With BLYP, we obtain for the (11-20) surface of HfMoN2 (P-6m2) (6.0 Å film) (remark: doubtful: it includes the strain energy of another functional's geometry) a γ_surf of 1.09 J m⁻².

Calculations on the (100) surface of ordered In0.8Ga0.2Sb (Imm2) (4.6 Å film) with PW91 (remark: doubtful: it includes the strain energy of another functional's geometry) yield a γ_surf of 0.33 J m⁻².

Calculations on the (001) surface of rocksalt PbTe (19.3 Å film) with SCAN (remark: doubtful: it includes the strain energy of another functional's geometry) yield a γ_surf of 0.20 J m⁻².

With r²SCAN, we obtain for the (110) surface of RbBr (Pm-3m) (22.4 Å film) (remark: doubtful: it includes the strain energy of another functional's geometry) a γ_surf of 0.17 J m⁻².

Calculations on the (001) surface of MgAl (P2/m) (15.1 Å film) with GGA-PBEsol yield a γ_surf of 0.62 J m⁻².

With rev-vdW-DF2, we obtain for the (100) surface of PtCu2 (I4/mmm) (5.5 Å film) (remark: doubtful: it includes the strain energy of another functional's geometry) a γ_surf of 1.94 J m⁻².

With r²SCAN, we obtain for the (111) surface of Ru3Sb (Pm-3m) (9.0 Å film) (remark: doubtful: it includes the strain energy of another functional's geometry) a γ_surf of 1.17 J m⁻².

With PET-OMAD-S (machine-learned potential), we obtain for the (11-20) surface of ordered AlAs0.5Sb0.5 (R3m) (10.5 Å film) a γ_surf of 0.62 J m⁻².

Calculations on the (110) surface of β-CoAl (6.0 Å film) with r²SCAN yield a γ_surf of 2.49 J m⁻².

Calculations on the (111) surface of Cs2SnI6 (Fm-3m) (6.7 Å film) with r²SCAN+D3(BJ)-ATM (remark: doubtful: it includes the strain energy of another functional's geometry) yield a γ_surf of 0.12 J m⁻².

Calculations on the (010) surface of Hf2ZrWC4 (C2/m) (4.8 Å film) with r²SCAN (remark: doubtful: it includes the strain energy of another functional's geometry) yield a γ_surf of 3.41 J m⁻².

With PET-OMat-S (machine-learned potential), we obtain for the (010) surface of Si6C3SnGe2 (Cm) (16.2 Å film) a γ_surf of 1.15 J m⁻².

Calculations on the (001) surface of pyrite-type PtSb2 (Pa-3) (6.5 Å film) with GGA-PBE yield a γ_surf of 0.67 J m⁻².

With GGA-PBE, we obtain for the (101) surface of BaMn2P2 (I4/mmm) (7.2 Å film) (remark: doubtful: it includes the strain energy of another functional's geometry) a γ_surf of 1.05 J m⁻².

Calculations on the (100) surface of Nb2W3Mo2 (C2/m) (14.8 Å film) with LDA (remark: doubtful: the reference from which the result counts may be unsound) yield a γ_surf of 3.55 J m⁻².

With GGA-PBE, we obtain for the (100) surface of tetragonal HfO2 (5.3 Å film) (remark: doubtful: it includes the strain energy of another functional's geometry) a γ_surf of 1.84 J m⁻².